Simulation summary

- O-vacancy defect with NH added, near the a-La2O3/a-SiO2 heterointerface, within non-crystalline La2O3, 0.5 Å from interface no. 1: r²SCAN (remark: one site in one model; a metastable level in HSE06; the passivant doesn't stay bonded at the defect; an unsure charge correction; its depth differs with its charge; the same calculation in HSE06 missed its lab check) transition level above valence band of amorphous La2O3 (+3/+2) 1.09 eV